First-principles data

Within r2SCAN+rVV10, a neutral Mg atom on Ga's site in bare GaAs(001)-c(4×4) (β structure) (lateral cell area of 1.28 nm²) is found to have a mean distance from Mg in the third atomic layer to its bonded host neighbours of 2.58 angstrom, a mean host–Mg bond length, layer 5 of 2.54 angstrom, a mean length of the Mg atom's bonds to the host (in the seventh atomic layer) of 2.55 Å and a mean Mg–host bond length at a layer-9 site of 2.54 angstrom.